| formula | space group | theory | largest lasting moment of a d shell in the paramagnet [μB] | largest instantaneous moment of a d shell [μB] | mass enhancement of the quasiparticles |
|---|---|---|---|---|---|
| CoRhTiTl | F$\bar{4}$3m | PBEsol+DMFT | 0.786 | 1.566 | 2.162 |